O_i defect in amorphous In-Ga-Zn oxide, cation ratio In:Ga:Zn = 1:3:6, site geometry at q = 0: peroxide, O(1)–Ga 1.92 Å, O(1)–Zn 2.23 Å, O(2)–Ga 1.92, 1.94 Å by HSE06 (relaxed in HSE06) (remark: a learned potential made the glass; not checked against measurements, and a related check on crystals missed; the RPA puts such levels lower in energy; one site in one model) -> (2-/0) transition level below the conduction band 1.27 eV